LiBa4CuO4(CO3)2 [I-42m] by r2SCAN -> shear modulus G 37 GPa, Young modulus 96 GPa
Ru2TiSi [Fm-3m] by r2SCAN -> shear modulus G 149 GPa, Young modulus 377 GPa
TaHoCa2O6 [P2_1/c, monoclinic] by r2SCAN -> shear modulus G 87 GPa, Young modulus 219 GPa
Ru2Gd3CaLi2O12 [P1, triclinic] by r2SCAN -> shear modulus G 62 GPa, Young modulus 161 GPa